Calculated properties

## a-InGaZnO₄ (cooling rate 3 K/ps), O atom (bonded to 2 In and 1 Ga; 3.92 Å from the defect) at an O vacancy holding two H (charge +2; as one H on metal and a hydroxyl; the missing O was bonded to 3 In and 1 Zn; nearest metals In at 2.1 Å, In at 2.1 Å, In at 2.6 Å, Zn at 2.7 Å and Ga at 3.2 Å)
r2SCAN results
remark: not checked against measurements; a learned potential made the glass; without the cell's charged background, about 0.2 eV higher per unit of positive charge; with the core hole its sign may differ
initial-state O 1s core-level binding energy shift relative to the O average in the defect-free film: 0.09 eV
ΔEB(O 1s, initial state) with respect to the same site in the defect-free cell: 0.24 eV

## amorphous In-Ga-Zn oxide (In:Ga:Zn = 2:1:3), O atom (bonded to 2 In and 2 Zn; 3.20 Å from the defect) at an O vacancy holding one H (charge -1; as H on metal; the missing O was bonded to 1 In and 2 Zn; nearest metals Zn at 1.9 Å, Zn at 2.2 Å, In at 2.4 Å, In at 2.8 Å and Zn at 3.1 Å)
r2SCAN results
remark: not checked against measurements; a learned potential made the glass; it may ionize in a larger cell; metals trap two of the electrons, and in HSE06 such forms are almost never as stable as charge +1; without the cell's charged background, about 0.2 eV higher per unit of positive charge; with the core hole its sign may differ
initial-state O 1s core-level binding energy shift relative to the O average in the defect-free film: -0.22 eV
ΔEB(O 1s, initial state) with respect to the same site in the defect-free cell: -0.81 eV

## amorphous oxide of Ga and Zn in the atomic ratio 1:1, O atom (bonded to 2 Ga and 1 Zn; 2.62 Å from the defect) at an O vacancy holding one H (charge -1; as H on metal; the missing O was bonded to 2 Ga and 2 Zn; nearest metals Zn at 1.9 Å, Ga at 2.1 Å, Ga at 2.1 Å, Zn at 2.2 Å and Zn at 3.2 Å)
r2SCAN results
remark: not checked against measurements; a learned potential made the glass; metals trap two of the electrons, and in HSE06 such forms are almost never as stable as charge +1; without the cell's charged background, about 0.2 eV higher per unit of positive charge; with the core hole its sign may differ
initial-state O 1s core-level binding energy shift relative to the O average in the defect-free film: 0.15 eV
ΔEB(O 1s, initial state) with respect to the same site in the defect-free cell: 0.20 eV

## amorphous indium gallium zinc oxide with an atomic ratio of In:Ga:Zn = 1:1:4, O atom (neighbours Ga at 1.84 Å (which has 4 O), Zn at 1.91 Å (4 O), Zn at 1.94 Å (4 O)), defect-free, quenched sample 4
r2SCAN results
remark: not checked against measurements; a learned potential made the glass
initial-state O 1s core-level binding energy shift relative to the O average in the defect-free film: -0.37 eV

## amorphous indium gallium zinc oxide with an atomic ratio of In:Ga:Zn = 4:2:3, O atom (bonded to 1 In and 2 Ga; 2.51 Å from the defect) at an O vacancy holding two H (charge 0; as two H on metals; the missing O was bonded to 3 In; nearest metals In at 2.0 Å, In at 2.2 Å, In at 2.3 Å, Ga at 3.0 Å and Zn at 3.1 Å)
r2SCAN results
remark: not checked against measurements; a learned potential made the glass; with the core hole its sign may differ
initial-state O 1s core-level binding energy shift relative to the O average in the defect-free film: 0.12 eV
ΔEB(O 1s, initial state) with respect to the same site in the defect-free cell: 0.22 eV

## amorphous indium gallium zinc oxide with an atomic ratio of In:Ga:Zn = 5:1:3, O atom (bonded to 3 In and 1 Zn; to 2 In and 1 Zn without the defect; 3.54 Å from the defect) at an O vacancy (charge +2; the missing O was bonded to 4 In; nearest metals In at 2.1 Å, In at 2.4 Å, In at 2.5 Å, In at 2.6 Å and Zn at 3.7 Å)
r2SCAN results
remark: not checked against measurements; a learned potential made the glass; without the cell's charged background, about 0.2 eV higher per unit of positive charge; with the core hole its sign may differ
initial-state O 1s core-level binding energy shift relative to the O average in the defect-free film: 0.27 eV
ΔEB(O 1s, initial state) with respect to the same site in the defect-free cell: 0.33 eV

## amorphous oxide of In and Ga in the atomic ratio 1:1, O atom (bonded to 1 In and 2 Ga; 3.65 Å from the defect) at an O vacancy holding one H (charge -1; as H on metal; the missing O was bonded to 4 In; nearest metals In at 2.1 Å, In at 2.3 Å, In at 2.3 Å, In at 2.6 Å and Ga at 3.1 Å)
r2SCAN results
remark: not checked against measurements; a learned potential made the glass; it may ionize in a larger cell; metals trap two of the electrons, and in HSE06 such forms are almost never as stable as charge +1; without the cell's charged background, about 0.2 eV higher per unit of positive charge; with the core hole its sign may differ
initial-state O 1s core-level binding energy shift relative to the O average in the defect-free film: -0.32 eV
ΔEB(O 1s, initial state) with respect to the same site in the defect-free cell: -0.37 eV

## amorphous indium gallium zinc oxide with an atomic ratio of In:Ga:Zn = 4:1:1, O atom (bonded to 2 In and 1 Ga; 2.97 Å from the defect) at interstitial H (charge -1; as H on metal; nearest metals In at 1.9 Å, Zn at 2.0 Å, In at 2.0 Å, Ga at 3.2 Å and In at 3.5 Å)
r2SCAN results
remark: not checked against measurements; a learned potential made the glass; usually not the lowest form at this charge; without the cell's charged background, about 0.2 eV higher per unit of positive charge; with the core hole its sign may differ
initial-state O 1s core-level binding energy shift relative to the O average in the defect-free film: -0.25 eV
ΔEB(O 1s, initial state) with respect to the same site in the defect-free cell: 0.00 eV

## amorphous indium gallium zinc oxide with an atomic ratio of In:Ga:Zn = 1:3:6, O atom (bonded to 1 Ga and 2 Zn; 2.62 Å from the defect) at an O vacancy holding one H (charge -1; as H on metal; the missing O was bonded to 1 Ga and 3 Zn; nearest metals Zn at 1.4 Å, Zn at 1.4 Å, Zn at 1.6 Å, Zn at 3.4 Å and Zn at 3.4 Å)
r2SCAN results
remark: not checked against measurements; a learned potential made the glass; metals trap two of the electrons, and in HSE06 such forms are almost never as stable as charge +1; without the cell's charged background, about 0.2 eV higher per unit of positive charge; with the core hole its sign may differ
initial-state O 1s core-level binding energy shift relative to the O average in the defect-free film: -0.25 eV
ΔEB(O 1s, initial state) with respect to the same site in the defect-free cell: -0.17 eV

## amorphous indium gallium zinc oxide with an atomic ratio of In:Ga:Zn = 2:1:1, O atom (bonded to 3 In and 1 Zn; 3.50 Å from the defect) at an O vacancy (charge +2; the missing O was bonded to 2 In, 1 Ga and 1 Zn; nearest metals Zn at 2.2 Å, Ga at 2.4 Å, In at 2.4 Å, In at 2.6 Å and Zn at 3.5 Å)
r2SCAN results
remark: not checked against measurements; a learned potential made the glass; without the cell's charged background, about 0.2 eV higher per unit of positive charge; with the core hole its sign may differ
initial-state O 1s core-level binding energy shift relative to the O average in the defect-free film: 0.05 eV
ΔEB(O 1s, initial state) with respect to the same site in the defect-free cell: 0.10 eV

## amorphous indium gallium zinc oxide with an atomic ratio of In:Ga:Zn = 1:2:1, O atom (bonded to 1 Ga and 3 Zn; 2.86 Å from the defect) at an O vacancy (charge +2; the missing O was bonded to 1 In, 1 Ga and 1 Zn; nearest metals Zn at 2.1 Å, Ga at 2.7 Å, In at 2.9 Å, Zn at 3.4 Å and Ga at 3.5 Å)
r2SCAN results
remark: not checked against measurements; a learned potential made the glass; includes a lasting rearrangement of the glass; without the cell's charged background, about 0.2 eV higher per unit of positive charge; with the core hole its sign may differ
initial-state O 1s core-level binding energy shift relative to the O average in the defect-free film: 0.90 eV
ΔEB(O 1s, initial state) with respect to the same site in the defect-free cell: 0.44 eV

## amorphous Ga2O3, O atom (bonded to 3 Ga; 3.16 Å from the defect) at an O vacancy holding two H (charge +2; as one H on metal and a hydroxyl; the missing O was bonded to 3 Ga; nearest metals Ga at 1.8 Å, Ga at 1.8 Å, Ga at 2.6 Å, Ga at 3.1 Å and Ga at 3.5 Å)
r2SCAN results
remark: not checked against measurements; a learned potential made the glass; without the cell's charged background, about 0.2 eV higher per unit of positive charge; with the core hole its sign may differ
initial-state O 1s core-level binding energy shift relative to the O average in the defect-free film: 0.27 eV
ΔEB(O 1s, initial state) with respect to the same site in the defect-free cell: 0.02 eV

## amorphous In-Ga oxide (In:Ga = 3:1), O atom (bonded to 4 In; 3.71 Å from the defect) at an O vacancy holding one H (charge +1; as H on metal; the missing O was bonded to 3 In and 1 Ga; nearest metals Ga at 1.7 Å, In at 2.2 Å, In at 2.5 Å, Ga at 3.3 Å and In at 3.4 Å)
r2SCAN results
remark: not checked against measurements; a learned potential made the glass; without the cell's charged background, about 0.2 eV higher per unit of positive charge; with the core hole its sign may differ
initial-state O 1s core-level binding energy shift relative to the O average in the defect-free film: -0.16 eV
ΔEB(O 1s, initial state) with respect to the same site in the defect-free cell: 0.15 eV

## amorphous indium gallium zinc oxide with an atomic ratio of In:Ga:Zn = 3:1:2, O atom (bonded to 2 In, 1 Ga and 1 Zn; 3.26 Å from the defect) at interstitial H (charge -1; as H on metal; nearest metals In at 1.8 Å, In at 2.0 Å, In at 2.8 Å, In at 3.0 Å and In at 3.4 Å)
r2SCAN results
remark: not checked against measurements; a learned potential made the glass; usually not the lowest form at this charge; includes a lasting rearrangement of the glass; without the cell's charged background, about 0.2 eV higher per unit of positive charge; with the core hole its sign may differ
initial-state O 1s core-level binding energy shift relative to the O average in the defect-free film: -0.03 eV
ΔEB(O 1s, initial state) with respect to the same site in the defect-free cell: -0.01 eV

## amorphous oxide of In and Zn in the atomic ratio 1:3, O atom (bonded to 1 In and 3 Zn; to 1 In and 4 Zn without the defect; 2.48 Å from the defect) at an O vacancy holding one H (charge +1; as H on metal; the missing O was bonded to 2 In and 2 Zn; nearest metals Zn at 1.8 Å, In at 2.2 Å, In at 2.4 Å, Zn at 2.6 Å and Zn at 3.0 Å)
r2SCAN results
remark: not checked against measurements; a learned potential made the glass; without the cell's charged background, about 0.2 eV higher per unit of positive charge; with the core hole its sign may differ
initial-state O 1s core-level binding energy shift relative to the O average in the defect-free film: -0.06 eV
ΔEB(O 1s, initial state) with respect to the same site in the defect-free cell: 0.10 eV

## amorphous Ga-Zn oxide (Ga:Zn = 5:1), O atom (bonded to 2 Ga and 1 Zn; 2.57 Å from the defect) at an O vacancy holding two H (charge +2; as one H on metal and a hydroxyl; the missing O was bonded to 3 Ga; nearest metals Ga at 1.8 Å, Ga at 1.9 Å, Ga at 2.2 Å, Ga at 3.4 Å and Ga at 3.7 Å)
r2SCAN results
remark: not checked against measurements; a learned potential made the glass; without the cell's charged background, about 0.2 eV higher per unit of positive charge; with the core hole its sign may differ
initial-state O 1s core-level binding energy shift relative to the O average in the defect-free film: -0.69 eV
ΔEB(O 1s, initial state) with respect to the same site in the defect-free cell: 0.55 eV